Computed values

According to LDA on r²SCAN+rVV10 geometries, a substrate-free ZrO2 film with a thickness of 8 cation layers, cut parallel to the (011) plane of the polar Pca21 crystal (polar c axis, 1 O replaced by N on the positive surface and 1 by F on the negative surface per 38 Å² cell) (remark: not checked against measurements; the bare film is only metastable) has an energy change from the bare film (per pair of charges put on the faces, taking up HF and NH3 and giving off H2O, negative if favorable) of 0.080 eV.